## ZrSiO4 (Cmmm)
GGA-PBE results
formation energy: -2.81 eV per atom
measured: ZrSiO4 (zircon, I41/amd): formation enthalpy = -2033.4 kJ/mol (298 K)

## rhombohedral SiGe2C (#160)
GGA-PBEsol results
formation energy: 0.47 eV per atom